{"formula": "tetragonal CuCoBr4", "sg": "No. 82", "xc": "DFT-r2SCAN", "total magnetic moment per atom [μB/atom]": 0.67}
{"formula": "cubic Ti4Co25", "sg": "No. 217", "xc": "DFT-r2SCAN", "total magnetic moment per atom [μB/atom]": 1.37}
{"formula": "LiGaGe2Te6", "sg": "Cc", "xc": "HSEsol", "total magnetic moment per atom [μB/atom]": 0.00}
{"formula": "monoclinic Pr2Rh2Ge", "sg": "No. 15", "xc": "DFT-r2SCAN", "remark": "4f moments left out", "total magnetic moment per atom [μB/atom]": 0.00}
{"formula": "trigonal Ca3Au2Zn2P4", "sg": "No. 164", "xc": "DFT-r2SCAN", "total magnetic moment per atom [μB/atom]": 0.00}
{"formula": "orthorhombic ordered Hg0.25Zn0.75S", "sg": "No. 31", "xc": "DFT-r2SCAN", "total magnetic moment per atom [μB/atom]": 0.00}
{"formula": "orthorhombic Mn3Al4", "sg": "No. 71", "xc": "DFT-r2SCAN", "remark": "the magnetic order is undecided", "total magnetic moment per atom [μB/atom]": 0.00}
{"formula": "monoclinic TbMoO4Cl", "sg": "No. 12", "xc": "r2SCAN+rVV10", "remark": "4f moments left out", "total magnetic moment per atom [μB/atom]": 0.00}
{"formula": "Li2ZnSnTe4", "sg": "I-42m", "xc": "DFT-HSE06", "total magnetic moment per atom [μB/atom]": 0.00}
{"formula": "MnNi4Zn3", "sg": "I4/mmm", "xc": "DFT-r2SCAN", "total magnetic moment per atom [μB/atom]": 0.60}
{"formula": "trigonal ErAgTe2", "sg": "No. 156", "xc": "r2SCAN+rVV10", "remark": "4f moments left out", "total magnetic moment per atom [μB/atom]": 0.00}
{"formula": "monoclinic CaCu2Sn2", "sg": "No. 12", "xc": "r2SCAN+rVV10", "total magnetic moment per atom [μB/atom]": 0.00}
{"formula": "orthorhombic Ba2Bi3", "sg": "No. 71", "xc": "r2SCAN+rVV10", "total magnetic moment per atom [μB/atom]": 0.00}
{"formula": "rhombohedral Ho2S3", "sg": "No. 167", "xc": "r2SCAN+rVV10", "remark": "4f moments left out", "total magnetic moment per atom [μB/atom]": 0.00}
{"formula": "AgZnInTe3", "sg": "Cm", "xc": "r2SCAN+rVV10", "total magnetic moment per atom [μB/atom]": 0.00}
{"formula": "Ti5NbC3", "sg": "C2/m", "xc": "r2SCAN+rVV10", "remark": "the magnetic order is undecided", "total magnetic moment per atom [μB/atom]": 0.05}
{"formula": "beta-SrCN2", "xc": "DFT-r2SCAN", "total magnetic moment per atom [μB/atom]": 0.00}
{"formula": "pyrochlore Y2Hf2O7", "xc": "DFT-HSE06", "total magnetic moment per atom [μB/atom]": 0.00}
{"formula": "rhombohedral ScHf5N5", "sg": "No. 160", "xc": "DFT-r2SCAN", "total magnetic moment per atom [μB/atom]": 0.00}
{"formula": "tetragonal ordered Hg0.5Zn0.5SnAs2", "sg": "No. 82", "xc": "HSE06+D3", "total magnetic moment per atom [μB/atom]": 0.00}
{"formula": "triclinic Na2Mg3Mo4O16", "sg": "No. 1", "xc": "DFT-r2SCAN", "total magnetic moment per atom [μB/atom]": 0.00}
{"formula": "Ca5(PO4)3F", "sg": "P63/m", "xc": "DFT-r2SCAN", "total magnetic moment per atom [μB/atom]": 0.00}
{"formula": "orthorhombic ScFe6Ga6", "sg": "No. 71", "xc": "DFT-r2SCAN", "total magnetic moment per atom [μB/atom]": 1.00}
{"formula": "cubic Cu3VS4", "sg": "No. 215", "xc": "DFT-HSE06", "total magnetic moment per atom [μB/atom]": 0.00}